Calculated properties

compound  space group  theory  compression modulus [GPa]  lab value
HfNi2Si3  I4/mmm  r²SCAN  178  -
Pt7Al  Fm-3m  r²SCAN  258  -
Bi16Sc15ZrS48  R3  r²SCAN  64  -
IrPdB  Fdd2  r²SCAN  249  -
LaZnC  C2/m  GGA-PBEsol  66  -
FeAs2O6  P-31m  r²SCAN  167  -
L10 TiAl  -  r²SCAN  115  TiAl (γ, P4/mmm): bulk modulus 110 GPa (298 K)
Cu2ZnGeS4  Pc  r2SCAN+rVV10  86  -
TmCuSe2  P3m1  r2SCAN+rVV10  75  -
Tb5Zn4In  P4/mmm  r²SCAN  65  -
Sc4Ni3Ir  Pmmm  r²SCAN  130  -
ZrTaC2  R-3m  DFT-LDA  302  -
Ni5ZrO4(BO3)2  Pmc2_1  r2SCAN+U  169  -
LiBC  P6_3/mmc  r²SCAN  159  -
SrCuSb  P63/mmc  r²SCAN  53  -
LaMoO4  C2/c  r²SCAN  127  -
Dy2Ni2Cu  Immm  r²SCAN  102  -
Hf2MoIn  P4/mmm  r2SCAN+rVV10  136  -
NaCo3O6  C2  r2SCAN+U  76  -
YSc2Sn  Cmcm  r²SCAN  65  -
Zr5TaSi4  P4/m  r2SCAN+rVV10  152  -
Cr3Ni  Cmmm  r²SCAN  128  -
BaIn  R-3m  r2SCAN+rVV10  16  -
Ca2Co12P7  P-6  r²SCAN  183  -